Simulation summary

Within DFT-LDA, K2PdH6 (Fm-3m) (remark: doubtful) is found to have a harmonic mean of the directional hole effective masses of 2.220 m₀.

LaZrSbO6 (P312) was studied in PBEsol+SOC (remark: doubtful), where its harmonic mean of the directional hole effective masses equals 2.032 m₀.

Li10SiP2Se12 (P42mc) (-1% uniaxial strain along [100]) was studied in r²SCAN (remark: doubtful), where its harmonic mean of the directional hole effective masses equals 2.781 m₀.

CsHgInF6 (P312) was studied in GGA-PBEsol (remark: doubtful: two programs disagree under PBEsol), where its harmonic mean of the directional hole effective masses equals 7.702 m₀.

C4H4I2 (P-1) was studied in MS-PBEl (remark: doubtful), where its harmonic mean of the directional hole effective masses equals 3.118 m₀.

Within GGA-PBEsol, Ag3POS3 (Cm) is found to have a harmonic mean of the directional hole effective masses of 0.645 m₀.

Within HSE06+D3(BJ), C6H8I4Hg2N2 (P-1) (remark: doubtful) is found to have a harmonic mean of the directional hole effective masses of 0.996 m₀.

Within HSE, Rb2GeClBr5 (I4mm) (on the lattice of Cs2GeClBr5) (remark: doubtful) is found to have a harmonic mean of the directional hole effective masses of 1.443 m₀.

Within r2SCAN+D3(BJ), C10H6Br6N2O2 (P-1) (remark: doubtful) is found to have a harmonic mean of the directional hole effective masses of 2.511 m₀.

calcite-type nickelous carbonate (+1% uniaxial strain along [1-100]) was studied in r²SCAN (remark: not the ground state; doubtful), where its harmonic mean of the directional hole effective masses equals 1.687 m₀.

Within HLE16, LaLuH2O2S2 (Pm) (remark: doubtful) is found to have a harmonic mean of the directional hole effective masses of 2.402 m₀.

RbAgC2 (P42/mmc) was studied in WC (remark: doubtful), where its harmonic mean of the directional hole effective masses equals 1.253 m₀.

Within GGA-PBEsol, Mg2RuH6 (Fm-3m) (+2% uniaxial strain along [111], other dimensions held) (remark: doubtful: two programs disagree under PBEsol) is found to have a harmonic mean of the directional hole effective masses of 8.623 m₀.

AlSnTe3 (P-31m) was studied in PBEsol+D3, where its harmonic mean of the directional hole effective masses equals 0.481 m₀.

CClN (Pmmn) (at 1.5 GPa) was studied in LAK (remark: doubtful), where its harmonic mean of the directional hole effective masses equals 3.541 m₀.

cubic sodium metatantalate (Pm-3m) was studied in r²SCAN (remark: doubtful), where its harmonic mean of the directional hole effective masses equals 1.603 m₀.